First-principles data

When C on N's site next to a vacancy of Al in wurtzite AlN (P63mc) (net spin 1 μB at charge -1 and 0 μB at charge -2) is calculated with r2SCAN + one-dimensional multiphonon theory with HSE06 coupling (remark: one charge is never the lowest (negative U); from an extrapolated curve; other routes probably dominate; such values missed their lab check badly, and real capture can be far faster), the direct multiphonon hole capture cross-section at room temperature, charge state -2 is 1.9e-20 cm².
We ran HSE06 + one-dimensional multiphonon theory on a defect pair of a platinum substitutional and fluorine in an interstitial position in diamond cubic elemental silicon (Fd-3m, No. 227) (spin-polarized, total moment 1 μB at charge state 0 and 0 μB at charge state -1, not the lowest-energy structure but a metastable one at charge state 0) (remark: from an extrapolated curve; other routes probably dominate; such values missed their lab check badly, and real capture can be far faster) and found that its direct nonradiative multiphonon electron capture cross section at room temperature, initial charge state 0 is 1.1e-20 cm², its direct nonradiative multiphonon electron capture cross section at T = 150 K, initial charge state 0 is 4.9e-24 cm², its direct nonradiative multiphonon electron capture cross section at T = 450 K, initial charge state 0 is 4.2e-19 cm², its direct multiphonon electron capture coefficient at room temperature for the defect in charge state 0 is 2.3e-13 cm³/s, its local Arrhenius activation energy of the electron-capture cross-section σn at about 300 K, trap charge 0 before capture is 0.27 eV and its direct multiphonon hole capture cross-section at room temperature, charge state -1 is 4.8e-18 cm².
When F on N's site next to S on N's site in wurtzite GaN (P63mc) (net spin 1 μB at charge +2 and 0 μB at charge +1) is calculated with HISS + one-dimensional multiphonon theory with HSE06 coupling (remark: one charge is never the lowest (negative U); the pair isn't bound at some charges; from an extrapolated curve; such values missed their lab check badly, and real capture can be far faster), the direct nonradiative multiphonon electron capture cross section at room temperature, initial charge state +2 is 2e-14 cm².
When Tc on Al's site in α-Al2O3 (R-3c) (net spin 2 μB at charge 0 and 1 μB at charge -1) is calculated with r2SCAN + one-dimensional multiphonon theory with HSE06 coupling (remark: such values missed their lab check badly, and real capture can be far faster), the direct nonradiative multiphonon electron capture cross section at room temperature, initial charge state 0 is 3.8e-20 cm².
We ran r2SCAN + one-dimensional multiphonon theory with HSE06 coupling on a defect pair of a carbon self-interstitial and oxygen in an interstitial position in 4H-carborundum (spin-polarized, total moment 0 μB at charge state 0 and 1 μB at charge state -1, not the lowest-energy structure but a metastable one at charge state 0) (remark: other routes probably dominate; such values missed their lab check badly, and real capture can be far faster) and found that its direct multiphonon hole capture cross-section at room temperature, charge state -1 is 3.7e-18 cm².
When a defect pair of a magnesium-on-indium substitution and an indium-site vacancy in bixbyite diindium trioxide (Ia-3, No. 206) (at In sites with 6 O neighbors (average 2.18 Å) and 6 O neighbors (average 2.19 Å), spin moment 3 μB in the +1 charge state and 2 μB in the 0 charge state) is calculated with HSE06 + one-dimensional multiphonon theory (remark: the same atoms are lower as another defect; the carrier changes its orbital on the way; the host also self-traps holes; from an extrapolated curve; such values missed their lab check badly, and real capture can be far faster), the direct multiphonon hole capture cross-section at room temperature, charge state 0 is 4.5e-15 cm², the direct multiphonon hole capture cross-section at 150 K, charge state 0 is 7.4e-15 cm², the direct multiphonon hole capture cross-section at 450 K, charge state 0 is 3.2e-15 cm², the direct multiphonon rate coefficient for hole capture at room temperature into the defect with initial charge q = 0 is 2.4e-08 cm³/s and the Ea(σp) near 300 K, q = 0 before capture is -0.02 eV.
We ran DD-r2SCAN + one-dimensional multiphonon theory with HSE06 coupling on a defect pair of a tungsten-on-hafnium substitution and an oxygen-site vacancy in monoclinic hafnium(IV) oxide (P21/c, No. 14) (on O bonded to 3 Hf at 2.08 Å on average, magnetization 1 μB per cell at charge +3 and 2 μB per cell at charge +2) (remark: the spin is unsure; the pair isn't bound at some charges; from an extrapolated curve; other routes probably dominate; such values missed their lab check badly, and real capture can be far faster) and found that its direct nonradiative multiphonon electron capture cross section at room temperature, initial charge state +3 is 4.6e-24 cm².
When molybdenum in an interstitial position in zinc-blende gallium monoarsenide (total magnetic moment 2 μB for q = +2 and 1 μB for q = +1) is calculated with HISS + one-dimensional multiphonon theory with HSE06 coupling (remark: from an extrapolated curve; such values missed their lab check badly, and real capture can be far faster), the direct multiphonon hole capture cross-section at room temperature, charge state +1 is 3.4e-18 cm².
When B on Si's site next to interstitial Cu in α-quartz SiO2 (P3221) (net spin 1 μB at charge -1 and 0 μB at charge -2, in a metastable form at charge -2) is calculated with r2SCAN + one-dimensional multiphonon theory with HSE06 coupling (remark: one charge is never the lowest (negative U); the repulsion is overstated; such values missed their lab check badly, and real capture can be far faster), the direct nonradiative multiphonon electron capture cross section at room temperature, initial charge state -1 is 1e-18 cm².
We ran r2SCAN + one-dimensional multiphonon theory with HSE06 coupling on an yttrium-on-titanium substitution in anatase titanium(IV) oxide (I41/amd, No. 141) (total magnetic moment 1 μB for q = 0 and 0 μB for q = -1) (remark: the same atoms are lower as another defect; other routes probably dominate; such values missed their lab check badly, and real capture can be far faster) and found that its direct nonradiative multiphonon electron capture cross section at room temperature, initial charge state 0 is 2.4e-21 cm².
When Cu on Zn's site next to interstitial H in wurtzite ZnO (P63mc) (net spin 1 μB at charge +1 and 0 μB at charge 0) is calculated with DD-r2SCAN + one-dimensional multiphonon theory with HSE06 coupling (remark: such values missed their lab check badly, and real capture can be far faster), the direct nonradiative multiphonon electron capture cross section at room temperature, initial charge state +1 is 8.7e-14 cm².
When a rhodium-on-hafnium substitution in ordered Hf0.5Zr0.5O2 (Pc, No. 7) (total magnetic moment 2 μB for q = +1 and 1 μB for q = 0) is calculated with r2SCAN + one-dimensional multiphonon theory with HSE06 coupling (remark: the host also self-traps holes; near or past the s-wave limit, so it only shows fast capture; such values missed their lab check badly, and real capture can be far faster), the direct multiphonon hole capture cross-section at room temperature, charge state 0 is 1.9e-14 cm².
We ran r2SCAN + one-dimensional multiphonon theory with HSE06 coupling on a nickel-on-gallium substitution in zinc-blende gallium monophosphide (total magnetic moment 2 μB for q = -1 and 1 μB for q = -2) (remark: from an extrapolated curve; other routes probably dominate; such values missed their lab check badly, and real capture can be far faster) and found that its direct nonradiative multiphonon electron capture cross section at room temperature, initial charge state -1 is 6.1e-20 cm².
When Ca on Ga's site in β-Ga2O3 (C2/m) (on the Ga site with 6 O neighbours at a mean 2.00 Å, net spin 1 μB at charge 0 and 0 μB at charge -1) is calculated with HISS + one-dimensional multiphonon theory with HSE06 coupling (remark: the host also self-traps holes; from an extrapolated curve; near or past the s-wave limit, so it only shows fast capture; such values missed their lab check badly, and real capture can be far faster), the direct multiphonon hole capture cross-section at room temperature, charge state -1 is 1.6e-12 cm².
When Mg on Zn's site next to a vacancy of Zn in InGaZnO4 (P2/m) (with its cations ordered, net spin 1 μB at charge -1 and 0 μB at charge -2) is calculated with DD-r2SCAN + one-dimensional multiphonon theory with HSE06 coupling (remark: one charge is never the lowest (negative U); the carrier changes its orbital on the way; such values missed their lab check badly, and real capture can be far faster), the direct nonradiative multiphonon electron capture cross section at room temperature, initial charge state -1 is 2.5e-19 cm².
When Cu on B's site in BN (F-43m) (net spin 2 μB at charge 0 and 1 μB at charge -1, in a metastable form at charge 0) is calculated with HSE06 + one-dimensional multiphonon theory (remark: the carrier changes its orbital on the way; from an extrapolated curve; other routes probably dominate; such values missed their lab check badly, and real capture can be far faster), the direct multiphonon hole capture cross-section at room temperature, charge state -1 is 1.7e-19 cm², the direct multiphonon hole capture cross-section at 150 K, charge state -1 is 2.3e-19 cm², the direct multiphonon hole capture cross-section at 450 K, charge state -1 is 2.1e-19 cm², the direct multiphonon rate coefficient for hole capture at room temperature into the defect with initial charge q = -1 is 2e-12 cm³/s and the Ea(σp) near 300 K, q = -1 before capture is 0.00 eV.
We ran HISS + one-dimensional multiphonon theory with HSE06 coupling on a bismuth-on-lanthanum substitution in A-lanthanum sesquioxide (spin-polarized, total moment 0 μB at charge state 0 and 1 μB at charge state -1, not the lowest-energy structure but a metastable one at charge state 0) (remark: one charge is never the lowest (negative U); from an extrapolated curve; other routes probably dominate; such values missed their lab check badly, and real capture can be far faster) and found that its direct nonradiative multiphonon electron capture cross section at room temperature, initial charge state 0 is 2e-17 cm².
When a carbon-on-oxygen substitution in rutile tin(IV) oxide (P42/mnm, No. 136) (total magnetic moment 0 μB for q = 0 and 1 μB for q = -1) is calculated with DD-r2SCAN + one-dimensional multiphonon theory with HSE06 coupling (remark: one charge is never the lowest (negative U); a lower electronic state was found; other routes probably dominate; such values missed their lab check badly, and real capture can be far faster), the direct nonradiative multiphonon electron capture cross section at room temperature, initial charge state 0 is 3.7e-20 cm² and the direct multiphonon hole capture cross-section at room temperature, charge state -1 is 1.4e-21 cm².
When P on Si's site in Si2N2O (Cmc21) (net spin 1 μB at charge 0 and 0 μB at charge -1) is calculated with r2SCAN + one-dimensional multiphonon theory with HSE06 coupling (remark: one charge is never the lowest (negative U); it has rearranged away from the named sites; one vibration describes it poorly; other routes probably dominate; such values missed their lab check badly, and real capture can be far faster), the direct multiphonon hole capture cross-section at room temperature, charge state -1 is 1.2e-17 cm².
When interstitial Zr in monoclinic ZrO2 (P21/c) (net spin 0 μB at charge +2 and 1 μB at charge +1) is calculated with DD-r2SCAN + one-dimensional multiphonon theory with HSE06 coupling (remark: a lower electronic state was found; such values missed their lab check badly, and real capture can be far faster), the direct nonradiative multiphonon electron capture cross section at room temperature, initial charge state +2 is 2.9e-15 cm².
When a gold-on-germanium substitution in argutite (germanium(IV) oxide) (spin-polarized, total moment 0 μB at charge state +1 and 1 μB at charge state 0, not the lowest-energy structure but a metastable one at charge state 0) is calculated with HSE06 + one-dimensional multiphonon theory (remark: the carrier changes its orbital on the way; from an extrapolated curve; other routes probably dominate; such values missed their lab check badly, and real capture can be far faster), the direct nonradiative multiphonon electron capture cross section at room temperature, initial charge state +1 is 7.7e-16 cm², the direct nonradiative multiphonon electron capture cross section at T = 150 K, initial charge state +1 is 1.3e-15 cm², the direct nonradiative multiphonon electron capture cross section at T = 450 K, initial charge state +1 is 6.5e-16 cm², the direct multiphonon electron capture coefficient at room temperature for the defect in charge state +1 is 1.7e-08 cm³/s and the local Arrhenius activation energy of the electron-capture cross-section σn at about 300 K, trap charge +1 before capture is -0.01 eV.
We ran HISS + one-dimensional multiphonon theory with HSE06 coupling on a vanadium-on-aluminum substitution in B3 aluminium arsenide (total magnetic moment 2 μB for q = 0 and 3 μB for q = -1) (remark: from an extrapolated curve; such values missed their lab check badly, and real capture can be far faster) and found that its direct nonradiative multiphonon electron capture cross section at room temperature, initial charge state 0 is 2.3e-18 cm².